Calculated properties

When the hydrogen-magnesium pair (Hᵢ–Mg_Al) in AlN (charge +1, spin 1/2, about Cs symmetry, nucleus: H with 1 N at 1.03 Å, part of the defect, 4.31 Å from the atom with the most spin) is calculated with HSE06, the principal ¹H hyperfine value (smallest in size) is -1.00 MHz, the principal ¹H hyperfine value (middle in size) is 1.25 MHz and the principal ¹H hyperfine value (largest in size) is -1.39 MHz.

When the hydrogen-vacancy pair (Hᵢ–V_Y) in cubic Y₂O₃ (space group Ia3̄, #206) (charge -1, spin 1/2, on the Y site with 6 O at a mean 2.28 Å, about C1 symmetry, nucleus: H with 1 O at 0.97 Å, part of the defect, 3.84 Å from the atom with the most spin) is calculated with HSE06 (remark: this charge is never the stable one), the principal ¹H hyperfine value (smallest in size) is -1.23 MHz, the principal ¹H hyperfine value (middle in size) is -1.43 MHz and the principal ¹H hyperfine value (largest in size) is 2.68 MHz.

When the hydrogen-phosphorus pair (Hᵢ–P_Si) in beta-SiC (3C polytype, charge +1, spin 1/2, about C3v symmetry, nucleus: H with 1 C at 1.09 Å and 1 P at 1.72 Å, part of the defect, 1.72 Å from the atom with the most spin) is calculated with HSE06 (remark: this charge is never the stable one), the principal ¹H hyperfine value (smallest in size) is 12.4 MHz, the principal ¹H hyperfine value (middle in size) is -31.0 MHz and the principal ¹H hyperfine value (largest in size) is -31.0 MHz.